Computed values

Fe2Ni9Ir (P4/mmm) by r2SCAN → nearest neighbours (Fe–Ni) 2.48 Å, nearest neighbours (Ni–Ni) 2.48 Å, nearest neighbours (Ni–Ir) 2.50 Å
CaWO4 (P21/c) by r2SCAN → energy above hull 141 meV/atom, cohesive energy 6.30 eV/atom, density 6.19 g/cm³, formation energy with spin-orbit coupling -2.725 eV/atom; vs experiment: CaWO4 (I41/a): density = 6060 kg/m³; CaWO4 (scheelite, I41/a): formation enthalpy = -1624.2 kJ/mol (298 K)